Computed values

1. Sr2ZnFeO6 [#225]: r²SCAN+U strontium 4d density of states at the Fermi energy per eV per strontium atom 0.034, zinc 3d density of states at the Fermi energy per eV per zinc atom 0.17, iron 3d density of states at the Fermi energy per eV per iron atom 0.026, oxygen 2p density of states at the Fermi energy per eV per oxygen atom 0.70
2. Sr6NiPt [#163]: r2SCAN meta-GGA strontium 4d density of states at the Fermi energy per eV per strontium atom 0.57, nickel 3d density of states at the Fermi energy per eV per nickel atom 0.16, platinum 5d density of states at the Fermi energy per eV per platinum atom 0.061
3. Ti3Nb [#194]: r2SCAN meta-GGA titanium 3d density of states at the Fermi energy per eV per titanium atom 1.60, niobium 4d density of states at the Fermi energy per eV per niobium atom 1.29
4. Na6TlBr8 [#225]: r²SCAN+rVV10 thallium 6s density of states at the Fermi energy per eV per thallium atom 0.58, thallium 6p density of states at the Fermi energy per eV per thallium atom 0.001, bromine 4p density of states at the Fermi energy per eV per bromine atom 0.13
5. Y5Ir2Zn [I4/mcm]: r2SCAN meta-GGA yttrium 4d density of states at the Fermi energy per eV per yttrium atom 0.79, iridium 5d density of states at the Fermi energy per eV per iridium atom 0.22, zinc 3d density of states at the Fermi energy per eV per zinc atom 0.009
6. Ca8Mg2Ni [#12]: r2SCAN meta-GGA calcium 3d density of states at the Fermi energy per eV per calcium atom 0.80, nickel 3d density of states at the Fermi energy per eV per nickel atom 0.25
7. Ca5AuGa2 [#140]: r2SCAN meta-GGA calcium 3d density of states at the Fermi energy per eV per calcium atom 0.49, gold 5d density of states at the Fermi energy per eV per gold atom 0.029, gallium 4s density of states at the Fermi energy per eV per gallium atom 0.016, gallium 4p density of states at the Fermi energy per eV per gallium atom 0.85
8. Sr3Au4Sn2 [C2/m]: r2SCAN meta-GGA strontium 4d density of states at the Fermi energy per eV per strontium atom 0.46, gold 5d density of states at the Fermi energy per eV per gold atom 0.085, tin 5s density of states at the Fermi energy per eV per tin atom 0.039, tin 5p density of states at the Fermi energy per eV per tin atom 0.80
9. ErAu3Al7 [#167]: r2SCAN meta-GGA erbium 5d density of states at the Fermi energy per eV per erbium atom 0.28, gold 5d density of states at the Fermi energy per eV per gold atom 0.035, aluminum 3p density of states at the Fermi energy per eV per aluminum atom 0.16
10. Mg4FeRh5 [#123]: r2SCAN meta-GGA iron 3d density of states at the Fermi energy per eV per iron atom 0.14, rhodium 4d density of states at the Fermi energy per eV per rhodium atom 0.42
11. HfRuSi2 [#71]: r2SCAN meta-GGA hafnium 5d density of states at the Fermi energy per eV per hafnium atom 0.48, ruthenium 4d density of states at the Fermi energy per eV per ruthenium atom 0.47, silicon 3p density of states at the Fermi energy per eV per silicon atom 0.11
12. Sc3Mn3Al7Si5 [P63/mmc]: r2SCAN meta-GGA scandium 3d density of states at the Fermi energy per eV per scandium atom 0.18, manganese 3d density of states at the Fermi energy per eV per manganese atom 0.30, aluminum 3p density of states at the Fermi energy per eV per aluminum atom 0.083, silicon 3p density of states at the Fermi energy per eV per silicon atom 0.041
13. La2Zn4Ge3Si [#115]: r2SCAN meta-GGA lanthanum 5d density of states at the Fermi energy per eV per lanthanum atom 0.36, lanthanum 4f density of states at the Fermi energy per eV per lanthanum atom 0.12, zinc 3d density of states at the Fermi energy per eV per zinc atom 0.008, germanium 4s density of states at the Fermi energy per eV per germanium atom 0.024, germanium 4p density of states at the Fermi energy per eV per germanium atom 0.16, silicon 3p density of states at the Fermi energy per eV per silicon atom 0.26
14. La2AsTe [#123]: r²SCAN+rVV10 lanthanum 5d density of states at the Fermi energy per eV per lanthanum atom 0.53, lanthanum 4f density of states at the Fermi energy per eV per lanthanum atom 0.11, arsenic 4s density of states at the Fermi energy per eV per arsenic atom 0.002, arsenic 4p density of states at the Fermi energy per eV per arsenic atom 0.087, tellurium 5s density of states at the Fermi energy per eV per tellurium atom 0.002, tellurium 5p density of states at the Fermi energy per eV per tellurium atom 0.052
15. Li2Mg2RuPdSn2 [P-4m2]: r2SCAN meta-GGA ruthenium 4d density of states at the Fermi energy per eV per ruthenium atom 1.39, palladium 4d density of states at the Fermi energy per eV per palladium atom 0.17, tin 5s density of states at the Fermi energy per eV per tin atom 0.047, tin 5p density of states at the Fermi energy per eV per tin atom 0.62
16. Y2PdCuGa4 [#38]: r2SCAN meta-GGA yttrium 4d density of states at the Fermi energy per eV per yttrium atom 0.51, palladium 4d density of states at the Fermi energy per eV per palladium atom 0.11, copper 3d density of states at the Fermi energy per eV per copper atom 0.076, gallium 4s density of states at the Fermi energy per eV per gallium atom 0.022, gallium 4p density of states at the Fermi energy per eV per gallium atom 0.17
17. CoCu14Ga [#38]: r2SCAN meta-GGA cobalt 3d density of states at the Fermi energy per eV per cobalt atom 0.91, copper 3d density of states at the Fermi energy per eV per copper atom 0.10, gallium 4s density of states at the Fermi energy per eV per gallium atom 0.077, gallium 4p density of states at the Fermi energy per eV per gallium atom 0.35
18. Sc4CoZn [#15]: r2SCAN meta-GGA scandium 3d density of states at the Fermi energy per eV per scandium atom 0.77, cobalt 3d density of states at the Fermi energy per eV per cobalt atom 0.30, zinc 3d density of states at the Fermi energy per eV per zinc atom 0.012
19. Sr2Pt3CuSi4 [#115]: r2SCAN meta-GGA strontium 4d density of states at the Fermi energy per eV per strontium atom 0.43, platinum 5d density of states at the Fermi energy per eV per platinum atom 0.26, copper 3d density of states at the Fermi energy per eV per copper atom 0.16, silicon 3p density of states at the Fermi energy per eV per silicon atom 0.45
20. Mg2ZnAl [Amm2]: r2SCAN meta-GGA zinc 3d density of states at the Fermi energy per eV per zinc atom 0.008, aluminum 3p density of states at the Fermi energy per eV per aluminum atom 0.44
21. UMoB4 [#65]: r2SCAN meta-GGA uranium 6d density of states at the Fermi energy per eV per uranium atom 0.19, uranium 5f density of states at the Fermi energy per eV per uranium atom 1.47, molybdenum 4d density of states at the Fermi energy per eV per molybdenum atom 0.64, boron 2p density of states at the Fermi energy per eV per boron atom 0.070
22. MgTi2Rh3 [P4/mmm]: r2SCAN meta-GGA titanium 3d density of states at the Fermi energy per eV per titanium atom 0.90, rhodium 4d density of states at the Fermi energy per eV per rhodium atom 0.45
23. Ta4NbMn [#123]: r2SCAN meta-GGA tantalum 5d density of states at the Fermi energy per eV per tantalum atom 0.66, niobium 4d density of states at the Fermi energy per eV per niobium atom 0.97, manganese 3d density of states at the Fermi energy per eV per manganese atom 0.49
24. Mg5HfAu6 [#71]: r2SCAN meta-GGA hafnium 5d density of states at the Fermi energy per eV per hafnium atom 1.20, gold 5d density of states at the Fermi energy per eV per gold atom 0.065
25. Mg7Zn2Ga2 [#12]: r2SCAN meta-GGA zinc 3d density of states at the Fermi energy per eV per zinc atom 0.009, gallium 4s density of states at the Fermi energy per eV per gallium atom 0.074, gallium 4p density of states at the Fermi energy per eV per gallium atom 0.51
26. Y6Bi2SbTe3 [#12]: r²SCAN+rVV10 yttrium 4d density of states at the Fermi energy per eV per yttrium atom 0.65, bismuth 6s density of states at the Fermi energy per eV per bismuth atom 0.005, bismuth 6p density of states at the Fermi energy per eV per bismuth atom 0.094, antimony 5s density of states at the Fermi energy per eV per antimony atom 0.004, antimony 5p density of states at the Fermi energy per eV per antimony atom 0.069, tellurium 5s density of states at the Fermi energy per eV per tellurium atom 0.005
27. InGa5Sn [#123]: r2SCAN meta-GGA indium 5s density of states at the Fermi energy per eV per indium atom 0.14, indium 5p density of states at the Fermi energy per eV per indium atom 0.17, gallium 4s density of states at the Fermi energy per eV per gallium atom 0.11, gallium 4p density of states at the Fermi energy per eV per gallium atom 0.28, tin 5s density of states at the Fermi energy per eV per tin atom 0.067, tin 5p density of states at the Fermi energy per eV per tin atom 0.47
28. ZrIrP [#11]: r2SCAN meta-GGA zirconium 4d density of states at the Fermi energy per eV per zirconium atom 0.45, iridium 5d density of states at the Fermi energy per eV per iridium atom 0.24, phosphorus 3p density of states at the Fermi energy per eV per phosphorus atom 0.068
29. Y3PtAu2 [P4/mmm]: r2SCAN meta-GGA yttrium 4d density of states at the Fermi energy per eV per yttrium atom 0.69, platinum 5d density of states at the Fermi energy per eV per platinum atom 0.26, gold 5d density of states at the Fermi energy per eV per gold atom 0.098
30. La2Rh3GaGe4 [#115]: r2SCAN meta-GGA germanium 4p density of states at the Fermi energy per eV per germanium atom 0.37
31. YIrSi2 [#63]: r2SCAN meta-GGA yttrium 4d density of states at the Fermi energy per eV per yttrium atom 0.55, iridium 5d density of states at the Fermi energy per eV per iridium atom 0.31, silicon 3p density of states at the Fermi energy per eV per silicon atom 0.25
32. Zr8O2N [P-3m1]: r2SCAN meta-GGA zirconium 4d density of states at the Fermi energy per eV per zirconium atom 0.98, oxygen 2p density of states at the Fermi energy per eV per oxygen atom 0.047, nitrogen 2p density of states at the Fermi energy per eV per nitrogen atom 0.050